HfIn4C4 (space group P-3m1) was studied in DFT-r2SCAN, where its bulk modulus equals 123 GPa. NiAl2 (space group I4/mmm) was studied in r²SCAN with the coupling to phonons, where its Sommerfeld coefficient γ in r2SCAN, with any correction for spin-orbit coupling equals 3.40 mJ/(mol K²). Within Boltzmann equation in r²SCAN, BaTa8O14 (space group Pbam) is found to have a share of the lattice thermal conductivity that is tunnelling between modes in r2SCAN at 300 K of 3.61 %, a ratio of the best direction's lattice thermal conductivity to the worst's at 300 K by the Boltzmann equation in r2SCAN of 1.62, a lattice thermal conductivity in its worst direction at 300 K by the Boltzmann equation in r2SCAN of 7.18 W/(m K), a mean width of the phonons, as a share of their frequency, in r2SCAN at 300 K of 1.0 % and a mean lattice thermal conductivity at 300 K by the Boltzmann equation in r2SCAN of 9.53 W/(m K). Within DFT-HSE06, BeGeAsP (space group Cc) is found to have a calculated least direct gap of 1.71 eV, a calculated band gap with spin-orbit coupling of 1.31 eV, a density of 4.21 g/cm³ and an energy above competing phases of 4 meV/atom. Within r²SCAN+rVV10, BaHg2Tl2 (space group P42/mnm) is found to have a formation energy of -0.41 eV per atom. Within r²SCAN+rVV10, MoO(PO4) (space group P4/n) is found to have a shear modulus of 56 GPa and a Young's modulus of 131 GPa. La3Sn4 (space group Cmcm) was studied in DFT-r2SCAN, where its magnetic moment equals 0.00 μB per atom. CrSnAsO6 (space group P-31c) was studied in r²SCAN+U, where its density equals 6.17 g/cm³ and its energy above competing phases equals 21 meV/atom. Mg8Ag (space group Cmcm) was studied in DFT-r2SCAN, where its density equals 2.62 g/cm³, its energy above competing phases equals 26 meV/atom, its cohesive energy equals 1.87 eV/atom and its states at Fermi level equals 0.288 per eV per atom. Sc4GeSe3 (space group I4/mmm) was studied in DFT-r2SCAN, where its magnetic moment equals 0.00 μB per atom. In5SnAs3Te (space group P1) was studied in Boltzmann equation in r²SCAN+rVV10, where its share of the lattice thermal conductivity that is tunnelling between modes in r2SCAN with dispersion forces at 300 K equals 1.31 % and its mean width of the phonons, as a share of their frequency, in r2SCAN with dispersion forces at 300 K equals 1.1 %. Within DFT-r2SCAN, Zr6FeGa2 (space group P-62m) is found to have a shear modulus of 50 GPa and a Young's modulus of 130 GPa. Within DFT-r2SCAN, the (001) surface of La3NS3 (space group Pnma) is found to have a surface energy of 0.51 J/m². Sc2HfN3 (space group Immm) was studied in DFT-PBEsol, where its formation energy equals -2.10 eV per atom. FeZrSbO6 (space group P312) was studied in DFT-r2SCAN, where its largest atomic moment equals 3.94 μB, its magnetisation equals 0.00 T and its lead of parallel spins over the best other order equals -6 meV per magnetic atom. Within HSE06+D3, ScSbTe3 (space group R3m) is found to have a calculated band gap of 0.42 eV.